DFT results

formula & symmetry & method & remark & highest zone-center phonon frequency [cm-1] \\
\hline
Al5N2P2As & I-4m2 & MACE-MPA-0 (machine-learned potential) & doubtful: it relaxed to a cell whose proportions differ from the given one's by over 8%; without LO-TO splitting & 525 \\